Calculated properties

Task: estimate the transition-state theory on HSE06-D3(BJ)//r2SCAN+rVV10 result for MoCl5 adsorbed on a full inhibitor layer of (dimethylamino)dimethyl(3,3,3-trifluoropropyl)silane (bound by SiMe2(C2H4CF3)(NMe2) + H* → SiC5H10F3* + C2H7N; 2.1 per nm²) on amorphous SiO2 with 4.1 OH per nm² (1.45 nm² cell) (remark: not checked against measurements; one patch of a glass that a learned potential made; the slab has a lower form; with estimated vibrations).
Answer: Arrhenius E<sub>a</sub> for molecular desorption at 400 °C 0.54 eV, log10(k<sub>des</sub>/s⁻¹) for molecular desorption at 250 °C 11.3, log10(k<sub>des</sub>/s⁻¹) for molecular desorption at 400 °C 12.5 and log10(k<sub>des</sub>/s⁻¹) for molecular desorption at 550 °C 13.2

Q: What does transition-state theory on HSE06-D3(BJ)//r2SCAN+rVV10 give for MoCl5 adsorbed on a-HfO<sub>2</sub> with 6.7 F/nm² (1.19 nm² cell) (remark: not checked against measurements; one patch of a glass that a learned potential made; the slab has a lower form)?
A: The Arrhenius E<sub>a</sub> for molecular desorption at 250 °C is 1.77 eV, the log10(k<sub>des</sub>/s⁻¹) for molecular desorption at 150 °C is -3.2, the log10(k<sub>des</sub>/s⁻¹) for molecular desorption at 250 °C is 0.8, the log10(k<sub>des</sub>/s⁻¹) for molecular desorption at 350 °C is 3.6 and the log10(k<sub>des</sub>/s⁻¹) for molecular desorption at 450 °C is 5.5.

Task: estimate the transition-state theory on r2SCAN+rVV10 result for tetrakis(dimethylamido)hafnium adsorbed on a full inhibitor layer of pinacolborane (bound by HBpin → BC6H12O2* + ½ H2; 2.7 per nm²) on bare W(110) surface (1.48 nm² cell) (remark: not checked against measurements; with estimated vibrations).
Answer: Arrhenius E<sub>a</sub> for molecular desorption at 250 °C 0.65 eV, base-10 logarithm of the Arrhenius A factor for non-dissociative desorption in s⁻¹ at 250 °C 19.1, log10(k<sub>des</sub>/s⁻¹) for molecular desorption at 150 °C 11.3 and log10(k<sub>des</sub>/s⁻¹) for molecular desorption at 250 °C 12.8

Task: estimate the transition-state theory on rev-vdW-DF2//r2SCAN+rVV10 result for tris(acetylacetonato)iridium adsorbed on bare Ru(0001) surface (1.57 nm² cell) (remark: this method missed its lab check on desorption; crowded by its periodic images; the adsorbed molecule has a nearly broken bond).
Answer: Arrhenius E<sub>a</sub> for molecular desorption at 250 °C 3.64 eV, log10(k<sub>des</sub>/s⁻¹) for molecular desorption at 150 °C -20.6, log10(k<sub>des</sub>/s⁻¹) for molecular desorption at 250 °C -12.3, log10(k<sub>des</sub>/s⁻¹) for molecular desorption at 350 °C -6.6 and log10(k<sub>des</sub>/s⁻¹) for molecular desorption at 450 °C -2.6